Computed values

formula	space group	method	result	lab value
Hf₂ZrSe₆	P3̄m1	DFT (PBE)	density 7.216 g/cm3; mean distance to the closest neighbouring atom 2.810 Å; cell length a 4.479 Å; c-axis lattice parameter 12.21 Å; ⟨dNN⟩ (Se site, 4-fold coordination) 2.850 Å	-
ordered Si₀.₅Ge₀.₅	P6₃/mmc	DFT (r2SCAN)	density 4.701 g/cm3; mean distance to the closest neighbouring atom 2.612 Å; cell length a 3.765 Å; c-axis lattice parameter 5.795 Å; minimum nearest-neighbour distance for Si 2.612 Å	-
indium phosphide	P6̄m2	DFT (PBE)	density 5.513 g/cm3; mean distance to the closest neighbouring atom 2.805 Å; cell length a 3.846 Å; c-axis lattice parameter 3.428 Å; minimum nearest-neighbour distance for In 2.805 Å	InP (F-43m): density 4.79 g/cm³ (300 K)
Sc₂AgTiN₄	P6̄m2	DFT (PBEsol)	density 4.923 g/cm3; mean distance to the closest neighbouring atom 2.042 Å; cell length a 3.576 Å; c-axis lattice parameter 9.189 Å; ⟨dNN⟩ (Ti site, 5-fold coordination) 2.030 Å	-
La5Si3	P63/mcm	DFT (PBEsol)	density 5.670 g/cm3; mean distance to the closest neighbouring atom 3.087 Å; cell length a 8.861 Å; c-axis lattice parameter 6.708 Å; ⟨dNN⟩ (Si site, 11-fold coordination) 3.359 Å	La5Si3 (I4/mcm): density 5.828 g/cm³ (X-ray)
LaAgOS	P4/nmm	DFT (PBE)	density 6.448 g/cm3; mean distance to the closest neighbouring atom 2.537 Å; cell length a 4.087 Å; c-axis lattice parameter 9.091 Å; ⟨dNN⟩ (Ag site, 4-fold coordination) 2.690 Å	density 6.3 g/cm³ (directly measured, not from X-ray cell, measured density), a = 4.05, c = 9.039 Å (X-ray diffraction)
TaVCN	Cm	DFT (PBE)	density 10.49 g/cm3; mean distance to the closest neighbouring atom 2.129 Å; cell length a 7.454 Å; b lattice parameter 2.920 Å; c-axis lattice parameter 5.037 Å; lattice angle β of the conventional cell 131.9 degrees	-
ordered Mg₀.₅Cd₀.₅S	R3m	DFT (PBE)	density 3.395 g/cm3; mean distance to the closest neighbouring atom 2.498 Å; cell length a 4.112 Å; c-axis lattice parameter 40.25 Å; ⟨dNN⟩ (S site, 4-fold coordination) 2.518 Å	-